DFT results

Within r2SCAN, Ag substituting for Cu in hexagonal CaCu2Si (P6_3/mmc, hexagonal) (on 1 of 16 sublattice sites) (remark: doubtful) is found to have a density of states within about 0.4 eV of the Fermi level of 0.315 states/eV per atom.

Within HSE12s, Au substituting for Nb in MAX-phase Nb2GaC (x_Au = 6.25%) is found to have a density of states within about 0.4 eV of the Fermi level of 0.330 states/eV per atom.

Within HSE06, cubic ZrMoZn4 (F-43m, cubic) is found to have a density of states within about 0.4 eV of the Fermi level of 0.411 states/eV per atom.

A neutral Mo-on-Te antisite in NbMoSe2Te2 (P-6m2) (24-atom cell) was studied in r2SCAN, where its density of states within about 0.4 eV of the Fermi level equals 0.519 states/eV per atom.

A neutral B vacancy (site 1 of 3) in orthorhombic UWB4 (Cmmm, orthorhombic) (24-atom simulation cell) was studied in HSE06, where its density of states within about 0.4 eV of the Fermi level equals 0.281 states/eV per atom, its spin polarisation near the Fermi level equals 1.39 % and its largest spin moment on one atom equals 1.583 μB.

Within r2SCAN, a neutral Al vacancy in rhombohedral Sc4AgZn2Al (R-3m, rhombohedral) (32-atom simulation cell) is found to have a density of states within about 0.4 eV of the Fermi level of 0.780 states/eV per atom.

Within PBEsol, a neutral O vacancy in tetragonal La2Y2O (P4/mmm, tetragonal) (30-atom simulation cell) is found to have a density of states within about 0.4 eV of the Fermi level of 1.063 states/eV per atom.

Within r2SCAN, Lu substituting for Y (15-fold site) in hexagonal Y5Sb3 (P6_3/mcm, hexagonal) (on 1 of 20 sublattice sites) is found to have a density of states within about 0.4 eV of the Fermi level of 0.714 states/eV per atom.